Calculations on a (010)-oriented BeZnSe2 surface (space group #26) (13.2-Å-thick slab) with HSE yield an ionization energy of 6.19 eV.

With GGA-PBEsol, we obtain for Zn substituting for Ga in LaRh2GaGe (space group #107) (1 of 5 replaced) a density of states within about 0.4 eV of the Fermi level of 0.505 states/eV per atom.

Calculations on Mg2Zn4S5Se (space group #1) with SOGGA11-X yield a calculated band gap of 5.45 eV.

With optB88-vdW, we obtain for Ca4MgTe5 (space group Immm) an energy of formation of -1.64 eV/atom.

Calculations on a neutral H-site vacancy in FrAsH (space group #12) (36-atom supercell, elemental reference states) with MS1 (remark: doubtful: it includes the strain energy of another functional's geometry) yield a defect formation energy of 0.54 eV.

With BEEF-vdW, we obtain for Ti2ZnN (space group P63/mmc) a density of states within about 0.4 eV of the Fermi level of 0.566 states/eV per atom.

Calculations on a (11-20)-oriented Mn2AuC surface (space group #166) (7.2-Å-thick slab) with WC yield a density of states within about 0.2 eV of the Fermi level of 0.598 states/eV per atom, a spin polarisation near the Fermi level of -34.10 % and a largest spin moment on one atom of 3.085 μB.

Calculations on a neutral Ca-site vacancy in CaPdO3 (space group #63) (30-site supercell) with r²SCAN yield a net spin moment of the cell of 2 μB and a largest spin moment on one atom of 0.327 μB.

Calculations on La2VIr4Si3 (space group P-4m2) with HSE yield a density of states within about 0.4 eV of the Fermi level of 0.397 states/eV per atom, a spin polarisation near the Fermi level of -6.69 % and a largest spin moment on one atom of 1.489 μB.

Calculations on the (100) surface of NbMo4 (space group I4/m) (10.6 Å film) with LDA (remark: doubtful: it includes the strain energy of another functional's geometry) yield a surface energy of 3.46 J/m2.

Calculations on Cd substituting for Ga (site 4 of 4) in Ga7N2P5 (space group #119) (14.3% Cd-doped) with HSE yield a calculated gap between filled and empty levels of 0.000 eV.

With HSE, we obtain for a (110)-oriented MgPtCuIn surface (space group #216) (11.2-Å-thick slab) (remark: doubtful: it includes the strain energy of another functional's geometry) a surface energy of 1.03 J/m2.

With sX-LDA, we obtain for the (100) surface of Be2HgZn3S6 (space group C2) (11.1 Å film) an ionization energy of 6.76 eV.

With vdW-DF-cx, we obtain for the (010) surface of MgCdSSe (space group Pmc21) (21.5 Å film) an ionization energy of 6.16 eV.

With GGA-PBEsol, we obtain for YAu2Ga2 (space group #129) a lowest optical phonon at the zone centre (negative if imaginary) of 39.73 cm⁻¹.

Calculations on La2AgP2O (space group #12) with MACE-MPA-0 (machine-learned potential) yield a lowest optical phonon at the zone centre (negative if imaginary) of 40.61 cm⁻¹.

Calculations on a sheet of TiS3 (space group Cmcm) (1 layer) with MACE-MPA-0+D3(BJ) (machine-learned potential) yield a cleavage energy of 0.49 J/m2.

With r²SCAN+SOC, we obtain for the (100) surface of Zr8Cu (space group I4/mmm) (18.9 Å film) (remark: doubtful: it includes the strain energy of another functional's geometry) a surface energy of 1.80 J/m2.

Calculations on Sb substituting for Se (site 1 of 9) in ordered HfSe1.8Te0.2 (space group #156) (1 of 27 replaced) with r²SCAN (remark: doubtful: it includes the strain energy of another functional's geometry) yield a substitution energy of 2.98 eV.

Calculations on the (001) surface of ScTiSi (space group P4/nmm) (7.2 Å film) with HSE (remark: doubtful) yield a work function of 3.12 eV.

Calculations on Te substituting for S (site 1 of 2) in SnPt3S4Se4 (space group P-3m1) (1 in 16) with HSE06+D3(BJ) yield a calculated widest gap near the Fermi level of 0.849 eV and a calculated gap between filled and empty levels of 0.849 eV.

With HSE, we obtain for a (100)-oriented MgPbSe2 surface (space group #12) (10.1-Å-thick slab) an electron affinity of 3.59 eV.

Calculations on a neutral Si vacancy (site 6 of 9) in GeSi9C2 (space group Pmm2) (48-atom cell) with HSE yield a density of states within about 0.4 eV of the Fermi level of 0.080 states/eV per atom.

With HSE, we obtain for a (001)-oriented Sr3SeTe2 surface (space group #71) (13.8-Å-thick slab) a calculated smallest direct gap of 2.362 eV.